First-principles data

Compound & Space group & Functional & Remark & Heat of formation [eV per atom] \\
\hline
intermetallic PtAu2 & Cmcm & revTPSS & doubtful: it includes the strain energy of another functional's geometry & 0.06 \\